Computed values

Formula, System, Theory, Remark, Frequency of the soft mode polarized along c [cm⁻¹], Relative contribution of the soft mode to the lattice dielectric constant along c
anatase cell of 16 TiO₂ units in which dysprosium replaces 2 of the titanium atoms and 1 oxygen atom is missing, "zero-stress geometry in Pm, lowest-energy atomic arrangement found, directions of the perfect anatase cell, taking a ≤ b", LDA, "the same calculation in r2SCAN+rVV10 missed its lab check; the anatase cell is probably only metastable; functionals disagree on whether it's polar; the cell is polar, so this may be a frozen ferroelectric's response", 314, 0.14